Compound & Space group & System & Theory & Remark & Result \\
\hline
La$_2$Zn$_2$O$_5$ & No. 62 & La on the Zn site (La$_\text{Zn}$), 4c position, (x, y, z) = (0.04, 0.25, 0.95) & DD-RSH-CAM & - & trap level E$_t$ − E$_v$ (0/+1) 4.00 eV; trap depth E$_c$ − E$_t$ (0/+1) 0.72 eV; trap level E$_t$ − E$_v$ (-1/0) 4.59 eV; trap depth E$_c$ − E$_t$ (-1/0) 0.12 eV \\
Ag$_2$ZnIn$_2$S$_5$ & No. 8 & vacant Zn site (Va$_\text{Zn}$) & HSE06 & further charges may be stable & trap level E$_t$ − E$_v$ (-2/-1) 0.76 eV; trap depth E$_c$ − E$_t$ (-2/-1) 0.49 eV \\
Ruddlesden–Popper Sr$_3$Ti$_2$O$_7$ & - & Pm incorporated on the Sr sublattice (Pm$_\text{Sr}$), at (0, 0, 0.18) on a 4e lattice site & r2SCAN with HSE06 band edges & Its formation energy is below zero at every Fermi level, so either the crystal takes up this defect in bulk, or a competing phase that would limit it isn't listed; 4f levels left out & trap level E$_t$ − E$_v$ (0/+1) 3.44 eV; trap depth E$_c$ − E$_t$ (0/+1) 0.00 eV \\
MgGeN$_2$ & No. 122 & Al incorporated on the Mg sublattice (Al$_\text{Mg}$) & HSE06 & - & trap level E$_t$ − E$_v$ (0/+1) 3.91 eV; trap depth E$_c$ − E$_t$ (0/+1) 0.05 eV \\